[HSE06] ordered LiAl0.5Ga0.5Se2 (I-4): E_onset (α = 10 μm⁻¹) = 4.182 eV, 589 nm reflectivity = 15.59 %, refractive index at a wavelength of 589 nm = 2.305, 589 nm extinction coefficient = 0.000, refractive index at a wavelength of 193 nm = 2.831, 193 nm extinction coefficient = 1.472
[r²SCANh] BiF3 (P63/mmc), at 5 GPa: E_onset (α = 10 μm⁻¹) = 6.838 eV, 589 nm reflectivity = 9.196 %, refractive index at a wavelength of 589 nm = 1.871, 589 nm extinction coefficient = 0.000, refractive index at a wavelength of 193 nm = 2.495, 193 nm extinction coefficient = 0.000; vs experiment: BiF3 (cubic, Fm-3m) at ambient pressure: refractive index = 1.74 (at 589 nm)
[r2SCAN] HfZr2SiO8 (Pmmn): E_onset (α = 10 μm⁻¹) = 4.553 eV, 589 nm reflectivity = 13.39 %, refractive index at a wavelength of 589 nm = 2.155, 589 nm extinction coefficient = 0.000, refractive index at a wavelength of 193 nm = 2.205, 193 nm extinction coefficient = 0.939
[r2SCAN] BeMnSe2 (I-42d): E_onset (α = 10 μm⁻¹) = 3.006 eV, 589 nm reflectivity = 21.36 %, refractive index at a wavelength of 589 nm = 2.719, 589 nm extinction coefficient = 0.000, refractive index at a wavelength of 193 nm = 2.423, 193 nm extinction coefficient = 1.391
[DSH] HfZrTi2O8 (P-42m): E_onset (α = 10 μm⁻¹) = 4.894 eV, 589 nm reflectivity = 15.33 %, refractive index at a wavelength of 589 nm = 2.287, 589 nm extinction coefficient = 0.000, refractive index at a wavelength of 193 nm = 2.839, 193 nm extinction coefficient = 1.083
[HSE12s] Cu2ZnSiS2Te2 (C2): E_onset (α = 10 μm⁻¹) = 2.781 eV, 589 nm reflectivity = 26.45 %, refractive index at a wavelength of 589 nm = 3.113, 589 nm extinction coefficient = 0.115, refractive index at a wavelength of 193 nm = 2.272, 193 nm extinction coefficient = 1.943
[ωB97X] Cu3AgZn2Si2Te8 (C2), +0.5% biaxial strain in the (010) plane: E_onset (α = 10 μm⁻¹) = 5.457 eV, 589 nm reflectivity = 16.52 %, refractive index at a wavelength of 589 nm = 2.370, 589 nm extinction coefficient = 0.000, refractive index at a wavelength of 193 nm = 3.079, 193 nm extinction coefficient = 0.917
[PBEsol] fergusonite LuNbO4 (C2/c): E_onset (α = 10 μm⁻¹) = 4.085 eV, 589 nm reflectivity = 16.67 %, refractive index at a wavelength of 589 nm = 2.380, 589 nm extinction coefficient = 0.000, refractive index at a wavelength of 193 nm = 2.535
[N12-SX] zinc metasilicate (ZnSiO3) (Pnma): E_onset (α = 10 μm⁻¹) = 7.451 eV, 589 nm reflectivity = 8.494 %, refractive index at a wavelength of 589 nm = 1.823, 589 nm extinction coefficient = 0.000, refractive index at a wavelength of 193 nm = 2.038, 193 nm extinction coefficient = 0.002; vs experiment: ZnSiO3 (amorphous): refractive index = 1.65 (at 589 nm)
[HSE06] AuAlTiSe4 (I-4), lattice fixed to that of AgAlTiSe4: E_onset (α = 10 μm⁻¹) = 2.234 eV, 589 nm reflectivity = 30.90 %, refractive index at a wavelength of 589 nm = 3.491, 589 nm extinction coefficient = 0.200, refractive index at a wavelength of 193 nm = 1.989, 193 nm extinction coefficient = 1.252
[revTPSS] Mg4HgS5 (R-3m): E_onset (α = 10 μm⁻¹) = 2.777 eV, 589 nm reflectivity = 24.67 %, refractive index at a wavelength of 589 nm = 2.973, 589 nm extinction coefficient = 0.039, refractive index at a wavelength of 193 nm = 2.291, 193 nm extinction coefficient = 1.998
[rSCAN] Na2CdBr4 (Cmmm): E_onset (α = 10 μm⁻¹) = 4.658 eV, 589 nm reflectivity = 9.063 %, refractive index at a wavelength of 589 nm = 1.861, 589 nm extinction coefficient = 0.000, refractive index at a wavelength of 193 nm = 2.350, 193 nm extinction coefficient = 0.495